Calculated properties

According to MACE-MPA-0 (machine-learned potential), Sm2O2S (P-3m1, #164) (remark: without LO-TO splitting) has a highest zone-center phonon of 419 cm-1.